Simulation summary

missing arsenic atom with 2 added hydrogen atoms near the interface of Al2O3 with the cation-terminated In0.5Ga0.5As(001) substrate, 2.0 Å below interface 1 on the In0.5Ga0.5As side, top Al2O3/cation-terminated In0.5Ga0.5As(001) interface / HISS (remark: one site in one model; the passivant doesn't stay bonded at the defect; includes a wider rearrangement of the stack; its depth differs with its charge; the same calculation in HSE06 missed its lab check) / transition level above valence band of In0.5Ga0.5As (+3/+1): 0.27 eV